## O_i near the a-SiO2/a-InGaZnO4 interface, 6.2 Å into the amorphous SiO2 from interface 2, bonded to 1 O + 1 Si at charge 0
HISS results
remark: one site in one model; shallow levels aren't counted
thermodynamically stable charge state for all Fermi levels in the gap of amorphous InGaZnO4: 0.00 e